crystal, space group, functional, result
MgTiCu4Al2, #123, r²SCAN, G 60.7 GPa; Young's modulus (Y) 156 GPa; Poisson's ratio 0.29; theoretical density 5.80 g/cm³; bulk modulus of elasticity 123 GPa; universal anisotropy index (5G_V/G_R + K_V/K_R − 6) 1.8
Mn3SnO6, #7, r2SCAN+U, elastic tensor component C11 278 GPa; elastic tensor component C12 120 GPa; elastic tensor component C13 95.4 GPa; elastic tensor component C22 358 GPa; elastic tensor component C23 104 GPa; elastic tensor component C33 163 GPa
Ca5Ga2Al, I4/mcm, r²SCAN, "plasma energy ħω_p 2.31 eV; v_F,rms 3.37 ×10⁵ m/s; ρλ 33.1 ×10⁻¹⁶ Ω m²; min. plasma freq. 2.13 eV; maximum plasma frequency 2.63 eV; ρ × λ (best axis) 27.7 ×10⁻¹⁶ Ω m²"
La6Pd2Al, #71, r²SCAN, "plasma energy ħω_p 2.12 eV; v_F,rms 2.44 ×10⁵ m/s; ρλ 28.7 ×10⁻¹⁶ Ω m²; min. plasma freq. 1.98 eV; maximum plasma frequency 2.22 eV; ρ × λ (best axis) 26.8 ×10⁻¹⁶ Ω m²"